{"compound": "LuRh3B2", "space_group": "P6/mmm, hexagonal", "method": "DFT (PBE)", "spin polarization of the current (negative for minority spin) [%]": 0.0, "largest minus smallest principal plasma frequency [eV]": 4.67}
{"compound": "SnTaS2", "space_group": "P6_3/mmc, hexagonal", "method": "DFT (r2SCAN)", "spin polarization of the current (negative for minority spin) [%]": 0.0, "minimum plasma frequency over all directions [eV]": 2.52, "maximum plasma frequency over all directions [eV]": 5.03, "ρ0λ [10⁻¹⁶ Ω m²]": 25.8, "minimum ρλ over the transport axes [10⁻¹⁶ Ω m²]": 19.6, "highest ρλ among the transport axes [10⁻¹⁶ Ω m²]": 70.9}
{"compound": "ZrNiGa", "space_group": "P-62m", "method": "r²SCAN+rVV10", "spin polarization of the current (negative for minority spin) [%]": 0.0, "vF (rms) [10⁵ m/s]": 4.17, "minimum plasma frequency over all directions [eV]": 0.90, "ρ0λ [10⁻¹⁶ Ω m²]": 25.0, "minimum ρλ over the transport axes [10⁻¹⁶ Ω m²]": 9.0, "highest ρλ among the transport axes [10⁻¹⁶ Ω m²]": 225.4}
{"compound": "ThOs2", "space_group": "Fd-3m, cubic", "method": "DFT (r2SCAN)", "spin polarization of the current (negative for minority spin) [%]": 0.0, "minimum plasma frequency over all directions [eV]": 2.69, "maximum plasma frequency over all directions [eV]": 2.69, "ρ0λ [10⁻¹⁶ Ω m²]": 19.1, "minimum ρλ over the transport axes [10⁻¹⁶ Ω m²]": 19.1, "highest ρλ among the transport axes [10⁻¹⁶ Ω m²]": 19.1}